DFT-r2SCAN predicts that O at an interstitial site in V2N in P-31m, trigonal (alternative local-minimum site for O (6 V, 1 N neighbours, host N displaced off lattice), 1.89 Å from the nearest ideal V position) (remark: rough, from a coarse k-mesh) has a relaxation volume of 4.3 Å^3.

DD-RSH-CAM gives Sr replacing Mg in MgZn3Se4 in P-43m, cubic (ordered phase of the alloy) a (0/2+) charge transition level above the VBM of 0.31 eV and a (0/2+) charge transition level below the CBM of 3.06 eV.

harmonic transition-state theory on RPBE//rev-vdW-DF2 gives the elementary step Rh(acac)3* → Rh(CH3C(O)CHC(CH2)O)(acac)2* + H* on Rh(111) with 3.2 C2H5 nm⁻² preadsorbed (1.57 nm² cell, acac: acetylacetonate) (remark: any barrier to entering the layer is left out; may be too fast, as any rise to the separated fragments isn't counted) a log10(reaction probability per collision from the gas) at 300 °C, site blocking by the layer ignored of -46.8.

DFT-HSE06 gives a complex of C replacing O and Ge replacing Zr in monoclinic ZrO2 (q = -1, S = 1/2, 4-fold coordinated O site with a mean Zr–O distance of 2.21 Å, approximate C1 symmetry) (remark: this charge is never the stable one) a total spin population on the C atoms of 0.73 electrons, a total spin population on the Ge atoms of 0.00 electrons, a total spin population on the O atoms of 0.17 electrons and a total spin population on the Zr atoms of 0.10 electrons.

r2SCAN with a full core hole gives an O atom (neighbours Zn at 1.90 Å (which has 4 O), Zn at 1.92 Å (4 O), Zn at 1.96 Å (4 O), Zn at 2.34 Å (4 O); 2.35 Å from the defect) at an O vacancy (charge 0; the missing O was bonded to 1 Ga and 3 Zn; nearest metals Zn at 1.5 Å, Ga at 1.6 Å, Zn at 2.0 Å, Zn at 2.7 Å and Zn at 3.5 Å) in amorphous In-Ga-Zn-O (In:Ga:Zn = 1:3:6) (1 eV line broadening, absolute energy scale set by the measured peak of ZnO) (remark: not checked against measurements; a learned potential made the glass) an O K-edge XAS peak cross-section (1st of 3 peaks) of 1.08 Mb, a peak absorption cross section at the oxygen K edge (2nd peak out of 3) of 0.74 Mb and an O K-edge XAS peak height (absolute cross section, 3rd of 3 peaks) of 0.50 Mb.

TASK on r2SCAN geometries gives 3C-SiC (F-43m) with Se on 3.12% of the Si sites (1.5×10²¹ cm⁻³) (periodic array of neutral dopants, at the undoped r2SCAN lattice, site symmetry -43m, no spin-orbit coupling) (remark: not checked against measurements; another form is close in energy, and other methods may prefer it) a free-electron-to-donor ratio n/ND of 2.

DFT-PBEsol predicts that S randomly substituted for Al in Al in Fm-3m, cubic (5.8 defects per 100 lattice sites) (remark: many defects may have changed form on relaxing) has a minimum S–S nearest-neighbor distance of 2.94 Å, a minimum interatomic distance r_min for S-Al pairs of 2.31 Å and a minimum Al–Al nearest-neighbor distance of 2.66 Å.

DFT-HSE06 gives a complex of B replacing Mg and N replacing O in MgO in Fm-3m, cubic (charge -1, spin 1/2, about Cs symmetry, nucleus: O with 5 Mg at 1.97 to 2.05 Å, 2.89 Å from the atom with the most spin) (remark: this charge is never the stable one) an atomic p spin population ρp (PAW sphere) of 0.019 electrons.

BEEF-vdW on rescaled rev-vdW-DF2 geometries gives a substitutional Hf impurity at a lattice site 4.6 Å beneath the (100) surface of Mo (remark: the same calculation in rev-vdW-DF2 missed its lab check on pure metals) a substitution energy of Hf for Mo relative to bulk Hf and bulk Mo of -0.06 eV.

harmonic transition-state theory on RPBE//rev-vdW-DF2 predicts that the reaction IrCl(CO)* → IrCl* + CO* on Si-terminated IrSi(011) (axes b < a < c) precovered with 2.5 Cl per nm² (lateral cell area: 1.57 nm²) (remark: an adsorbed state may be short-lived) has a log10(k1/s⁻¹), forward step, T = 200 °C of 3.9, a log10(k1/s⁻¹), forward step, T = 300 °C of 5.4 and a log10(k1/s⁻¹), forward step, T = 400 °C of 6.5.

r2SCAN+rVV10 predicts that the band of the symmetric N-H stretch of hydrogen-bonded NH2 bonded to Si (mixed with the antisymmetric N-H stretch of weakly hydrogen-bonded NH2 bonded to Si; one mode per cell) at the reacting site before the step N-H* + HfCl4 → N-HfCl3* + HCl on NH2/NH-terminated amorphous Si3N4 (4.3 NH2/nm², 4.3 NH/nm²) (A_cell = 1.2 nm²) (remark: one small patch, and a learned potential made the glass) has a ⟨d⟩ of the stretching bonds of 1.008 Å, a longitudinal Cartesian force constant between the bonded atoms of 42.7 eV/Å², a relative weight of the specified vibration in the band of 50 % and a length of the H···N hydrogen bond of 2.13 Å.

harmonic transition-state theory on rev-vdW-DF2 gives the reaction Mo((CH3)3CN)2(N(CH3)2)2* → Mo(CH3C(CH2)(CH3)N)((CH3)3CN)(N(CH3)2)2* + H* on Si-terminated tetragonal MoSi2(112) precovered with 4.8 Cl per nm² (1.65 nm² cell) (remark: this method missed its lab check on clean surfaces' barriers; the surface itself rearranges; the layer rearranges into a higher form than its reference, and a lower one may exist; may be too fast, as any rise to the separated fragments isn't counted) a log10(k1/s⁻¹), forward step, T = 200 °C of -6.9, a log10(k1/s⁻¹), forward step, T = 300 °C of -3.4, a log10(k1/s⁻¹), forward step, T = 400 °C of -1.0 and a log10(reaction probability per collision from the gas) at 300 °C, site blocking by the layer ignored of -14.7.

DFT-HSE06 predicts that a complex of Mg replacing Al and Zr replacing Al in wurtzite AlN in P6_3mc, hexagonal (charge +1, spin 1/2, about Cs symmetry, nucleus: Zr with 5 N at 2.03 to 2.91 Å, part of the defect, 5.03 Å from the atom with the most spin) (remark: rough, as it's sensitive to the k-mesh; the isotropic part lacks core polarization) has a ⁹¹Zr anisotropic hyperfine coupling constant b (A∥ = a + 2b) of -0.78 MHz.

PBEsol on r2SCAN geometries predicts that vacancy-assisted Pt migration in OsAl in Pm-3m, cubic (replacing aluminum, with an aluminum-site vacancy as its partner) (remark: not checked against measurements; a lower, disordered structure isn't counted; in the lowest pair an atom of Os has filled the Al vacancy and left its own site empty) has an Eb(solute–vacancy), with Eb > 0 for attraction of 0.68 eV.

r2SCAN+rVV10 predicts that the etch step (*Si)SiI3 + I2(g) → *SiI + SiI4(g) (I2 breaking the last Si-Si back bond; once the site has reacted with 2 HI) on H-terminated Si(111) (one H per surface Si atom) (1.15 nm² slab model) (remark: this method missed its lab check on barriers; a higher saddle may lie on the way; a lower path may exist; may include the relief of strain in an etched pit; other bonds change too; the etchant has already bound at the start; the saddle covers only part of the step; the saddle may be that of another motion) has a reverse activation energy from an intermediate of 2.82 eV.

RPBE-D3//r2SCAN+rVV10 gives hexafluoroacetylacetone (enol) adsorbed on hydroxylated monoclinic HfO2(-111), with 2.3 terminal OH, 2.3 bridging OH and 2.3 H2O per nm² (molecularly adsorbed at 0.76 per nm²) (remark: not checked against measurements; at best metastable, as a reacted form is lower in r2SCAN+rVV10; a bond of the surface opens) an adsorption energy, defined as E(adsorbate/surface) − E(surface) − E(free adsorbate) of -0.05 eV.

r2SCAN+rVV10 predicts that the reaction Ta-O-H* + InMe3 → Ta-O-InMe2* + CH4 (next cycle's ligand exchange; following O-H* + TaCl5 → O-TaCl4* + HCl and then O-TaCl4* + H2O → O-TaCl3(OH)* + HCl and then O-TaCl3(OH)* + H2O → O-TaCl2(OH)2* + HCl and then O-TaCl2(OH)2* + H2O → O-TaCl(OH)3* + HCl and then O-TaCl(OH)3* + H2O → O-Ta(OH)4* + HCl; the grafted Ta is bonded to one O and one OH of the surface) on α-cristobalite SiO2(101) with a single-silanol density of 4.9 nm⁻² (lateral cell size 1.63 nm²) has a product bond length r(In–O) for the newly formed bond of 2.23 Å.

DFT-HSE06 predicts that hydrogen interstitial close to the amorphous HfO2/amorphous Al2O3 interface (depth of 1.1 Å in amorphous Al2O3 from interface 1, 1 O neighbor(s) in charge state +1, 1 Al and 1 Hf neighbor(s) in charge state -1) (remark: one site in one model; a metastable level; this method missed its lab check; includes rebonding) has a vertical CTL (0 → -1) referenced to the VBM of a-HfO2 of 4.53 eV, an ionic relaxation energy in charge state -1 after a vertical transition from charge state 0 of 2.51 eV, a vertical CTL (-1 → 0) referenced to the VBM of a-HfO2 of 0.16 eV, an ionic relaxation energy in charge state 0 after a vertical transition from charge state -1 of 1.87 eV and a configuration coordinate displacement ΔQ for the 0/-1 transition of 5.6 amu^½ Å.

transition-state theory on r2SCAN+rVV10 predicts that one Cl2 molecule in organosilicate glass (SiCOH) with one methyl group to each Si (modelled as Si22C22O33H66) (at one cell's bottleneck, centred 1.09 Å from the nearest atom of the undisturbed glass, closest contact Cl to H 2.66 Å) (remark: not checked against measurements; the glass is a bond-switching model; for the intact gas, which may also react with the glass; a lower path may be missing; uncertain by an order of magnitude or more; a real film may be far more permeable) has a log_10 of the 25 °C dilute-gas permeability through that cell, expressed in mol s⁻¹ m⁻¹ Pa⁻¹ of -32.9, a log_10 of the 200 °C dilute-gas permeability through that cell, expressed in mol s⁻¹ m⁻¹ Pa⁻¹ of -26.5 and a log_10 of the 400 °C dilute-gas permeability through that cell, expressed in mol s⁻¹ m⁻¹ Pa⁻¹ of -23.2.

DFT-r2SCAN gives an O atom (bonded to 4 Ga; to 3 Ga without the defect; 3.75 Å from the defect) at an O vacancy (charge +2; the missing O was bonded to 3 Ga; nearest metals Ga at 2.2 Å, Ga at 2.5 Å, Ga at 2.5 Å, Ga at 3.0 Å and Ga at 3.6 Å) in amorphous form of Ga2O3 (remark: not checked against measurements; a learned potential made the glass; without the cell's charged background, about 0.2 eV higher per unit of positive charge; with the core hole its sign may differ) an initial-state O 1s binding energy relative to the average for oxygen in the defect-free film of 0.50 eV and an O 1s binding energy shift without final-state effects, relative to the same atom in the absence of the defect of 0.23 eV.

TASK gives S replacing As near the interface of Al2O3 on As-terminated In0.5Ga0.5As(001) (4.0 Å deep in In0.5Ga0.5As, interface 1, top As-terminated In0.5Ga0.5As(001)/Al2O3 interface) (remark: one site in one model; one charge is only metastable; the same calculation in HSE06 missed its lab check) an Et − Ev (+1/0), In0.5Ga0.5As of 0.99 eV, an Et − Ev (+1/-1), In0.5Ga0.5As of 0.99 eV and an Et − Ev (0/-1), In0.5Ga0.5As of 1.00 eV.

ωB97M-V//ωB97X-D3(BJ) gives the gas-phase dissociative ionization e⁻ + MnCp(CO)(CNMe) → Mn(CO)(CNMe) + Cp⁺ + 2 e⁻ (CNMe: methyl isocyanide) (remark: not checked against measurements; far from the other functionals; a ground state's spin is unsure) a 0 K thermochemical threshold energy of 12.06 eV.

RPBE gives a dangling bond on a Si atom bound to one other Si and two O atoms in the vicinity of the SiO2 interface on (110) Si0.75Ge0.25 pseudomorphic to Si (1.4 Å into the amorphous SiO2 from interface 1, total charge 0, reaction: Si-F + H2O → Si-OH + HF) (remark: one path at one site in one model; an end point may not be fully relaxed; more than one step, with one saddle converged; the reactants have a lower arrangement; not checked against measurements) an activation barrier in the forward direction of 0.48 eV.

DFT-r2SCAN predicts that an O atom (bonded to 2 In and 3 Zn; to 2 In and 4 Zn without the defect; 2.59 Å from the defect) at interstitial H (charge +1; as a hydroxyl; nearest metals Zn at 2.2 Å, In at 2.5 Å, Zn at 2.5 Å, In at 2.5 Å and In at 2.6 Å) in amorphous In-Ga-Zn oxide (In:Ga:Zn = 5:1:6) (remark: not checked against measurements; a learned potential made the glass; without the cell's charged background, about 0.2 eV higher per unit of positive charge; with the core hole its sign may differ) has an initial-state O 1s binding energy relative to the average for oxygen in the defect-free film of -0.26 eV and an O 1s binding energy shift without final-state effects, relative to the same atom in the absence of the defect of -0.13 eV.

rev-vdW-DF2 on r2SCAN+rVV10 geometries predicts that the reaction Si-H + H2S → Si-SH + H2 of one molecule with one Si-H bond in hydrogenated amorphous silicon, with 10% H (modelled as H12Si108) (at one 1.5 Å bond picked for a low transition state, with the attacked Si bonded to 1 H and 3 Si, and the leaving H to 1 Si) (remark: not checked against measurements; a learned potential made the glass; other bonds change too; some cells of the glass have a lower form) has a ΔE(free molecule + empty glass → pre-reaction complex) of -0.38 eV.

RPBE predicts that a single Ag adatom on bare CoSi2(111), ending in a Si-Co-Si trilayer (without surface reaction) (remark: the same calculation in r2SCAN+rVV10 missed its lab check) has an energy required to remove the adatom from the surface to vacuum as a free atom of 2.37 eV.

r2SCAN+rVV10 predicts that the reaction Si-O + H2S → Si-SH + H-O of one molecule with one Si-O bond in organosilicate glass (SiCOH) with 25% of the bridging O atoms replaced by CH2 (Si32C16O48H32 supercell) (single site chosen for a low-energy transition state: bond length 1.64 Å, Si under attack with 3 O and 1 C neighbors, departing O with 2 Si neighbors and a bond angle of 135°) (remark: this method missed its lab check on reaction energies; the glass is a bond-switching model) has a reaction energy ΔE referenced to the isolated molecule and the bare glass, negative if favorable of 0.68 eV.

DFT-HSE06 predicts that La on Hf's site next to N on O's site in HfZrO4 in Pc (an ordered alloy, in its lowest form at each charge) (remark: not checked against measurements) has a formation energy change ΔE_form of the defect in charge state 0 for a -1.5% hydrostatic change in cell volume of 295 meV, a formation energy change ΔE_form of the defect in charge state 0 for a +1.5% hydrostatic change in cell volume of -285 meV, a strain-induced shift in formation energy under -2% in-plane biaxial strain on (001), charge state q = 0 of 359 meV, a strain-induced shift in formation energy under +2% in-plane biaxial strain on (001), charge state q = 0 of -350 meV, a ΔEf (q = 0) at -1% strain under uniaxial stress along [100] of 92 meV and a ΔEf (q = 0) at +1% strain under uniaxial stress along [100] of -87 meV.

ωB97M-V//ωB97X-D3(BJ) predicts that the gas-phase dissociation BCl2(hmds)⁻ → BCl(hmds)⁻ (rearranged) + Cl (hmds: bis(trimethylsilyl)amido) (remark: not checked against measurements; the ion is at best metastable; a dipole-bound anion wouldn't show in this basis) has a ΔE of dissociation at 0 K of 2.74 eV.

r2SCAN+rVV10 predicts that the reaction O-H* + Ti(C5Me5)(OMe)3 → O-Ti(OMe)3* + C5Me5H (first ligand exchange) on hydroxylated anatase TiO2(001), OH_t density = 4.7 nm⁻² (t = terminal) (lateral cell area of 1.28 nm²) has a difference in zero-point energy between the transition state and the adsorbed state of -0.11 eV, a change in the transition-state energy on including ZPE, versus separated reactants of -0.11 eV, a ΔZPE_ads before reaction of 0.00 eV and a ZPE correction to the reaction energy, separated reactants → separated products of 0.04 eV.

DFT-r2SCAN gives Ge replacing Zn in MgZnO2 in Pmc2_1, orthorhombic (ordered phase of the alloy) a number of unpaired spins in charge state +2 of 0.0, a number of unpaired spins in charge state +1 of 1 and a number of unpaired spins in charge state 0 of 0.0.

rev-vdW-DF2 gives gaseous Ti(C16H29Si)(C7H7) (C16H29Si has SMILES Cc1c(C(C)C)c(C(C)C)c(C)[c-]1[Si](C)(C)C, C7H7 has SMILES C1=CC=C[CH-]C=C1) (from the crystal with space group Cmce, 4 formula units per primitive cell, hypothetical packing copied from the Zr analogue) a dipole moment μ of 2.56 D and an average Ti–C bond length of 2.268 Å.